We ran hybrid DFT (HSE06) on SrSbI (P4/nmm, tetragonal) and found that its computed E_gap is 0.00 eV.
We ran r2SCAN+rVV10 on Sr2HfSe4 (Pbam) and found that its computed E_gap is 1.35 eV.
We ran DFT (PBE) on LaUSe₂ (R-3m, rhombohedral) and found that its computed E_gap is 0.00 eV.
We ran hybrid DFT (HSE06) on Li₂CaF₄ (P4/nmm, tetragonal) and found that its computed E_gap is 9.69 eV.
We ran hybrid DFT (HSE06) on RbTlBr₃ (P2₁/c, monoclinic) and found that its computed E_gap is 1.41 eV.
We ran hybrid DFT (HSE06) on Mg₃SnI₄ (P2₁/m, monoclinic) and found that its computed E_gap is 0.69 eV.
We ran hybrid DFT (HSE06) on VI₂ (Pbcn, orthorhombic) and found that its computed E_gap is 3.09 eV.
When RbLiSi2O5 (Pca21) is calculated with DD-r2SCANH with spin-orbit coupling, the computed E_gap is 9.14 eV.